Computed values

When tetragonal Cu₃Mg₂O₅ in I4̄m2, tetragonal is calculated with MACE-MPA-0 (machine-learned potential), the mean atomic volume is 11.9 Å³ per atom.
When monoclinic NiSi₄Ti₃ in Pm, monoclinic is calculated with PET-OMat-S (machine-learned potential), the mean atomic volume is 14.2 Å³ per atom.